We ran ωB97X-D3(BJ) on the pre-reaction complex of the gas-phase protolysis In(CH3)3 + HN(CH3)2 → In(N(CH3)2)(CH3)2 + CH4 (multiplicity: singlet) and found that its In-C distance (bond that the reaction breaks) is 2.17 Å, its In-C Mayer bond order (bond that the reaction breaks) is 1.03, its H-N distance (bond that the reaction breaks) is 1.01 Å, its H-N Mayer bond order (bond that the reaction breaks) is 0.96, its In-N distance (bond that the reaction forms) is 2.38 Å and its In-N Mayer bond order (bond that the reaction forms) is 0.24.